First-principles data

Cl1 F3 Ta1 (Pm-3m), cell parameters taken from VF3Cl by r2SCAN => ⟨d_NN⟩ 2.138 Å, average Ta-site bond length (6 nearest neighbors) 1.975 Å